{"compound": "thermal atomic layer deposition of Ir on Ir(111) from IrCl3 and SiH(CH3)3, with IrCl3 dosed first", "system": "doses: 10 Pa for 2 s then 100 Pa for 10 s, with 5 s purges", "method": "a mean-field microkinetic model on rev-vdW-DF2 (worse than guessing on published processes)", "remark": "this model missed its lab check; no growth of Ir, with solid C favoured; that may be false, as this functional puts deposition too far uphill; not yet steady; growth may be false, as a reactant would probably just condense", "net per-cycle Ir growth at 400 °C [atoms/nm²]": 0.018}